Calculated properties

Within r²SCAN+rVV10, the reaction GeH3CH3(g) → GeH2CH3* + H* (dissociative adsorption; GeH2CH3 goes to the Ge rest atom and H to the Ge adatom) at an adatom and the nearest rest atom (bare Ge and bare Ge) on bare Ge(111)-(2×2) surface with adatoms (1.66 nm² cell) is found to have a difference in zero-point energy between the transition state and the adsorbed state of -0.06 eV, a change in the transition-state energy on including ZPE, versus separated reactants of -0.05 eV, a zero-point energy correction to the adsorption energy before reaction of 0.01 eV and a change in the product's energy relative to the separated reactants on including ZPE of 0.01 eV. The reaction O-H* + SiCl4 + NMe3 → O-SiCl3* + NMe3·HCl (first ligand exchange) on α-cristobalite SiO$_2$(101) surface with 4.9 single silanol groups/nm² (1.63 nm² cell) was studied in r²SCAN+rVV10, where its ZPE(TS) − ZPE(adsorbed reactants) equals 0.00 eV, its vibrational zero-point contribution to the saddle-point energy relative to the reactants at infinite separation equals 0.03 eV, its zero-point correction to the co-adsorption energy of both molecules before reaction equals 0.03 eV and its ΔZPVE from isolated reactants to isolated products equals -0.01 eV.